HISS gives the (110) facet of CoTa8 in I4/mmm (film thickness 6.8 Å) a calculated band gap Eg of 0.00 eV.
HISS gives MnInF3 in Ama2 (remark: not the ground state) a calculated band gap Eg of 3.29 eV.
DFT-HSE06 predicts that the (100) surface of V3W3Mo2 in Immm (4.6 Å film) has a calculated band gap Eg of 0.00 eV.
HISS gives InGeS3 in C2/m a calculated band gap Eg of 1.79 eV.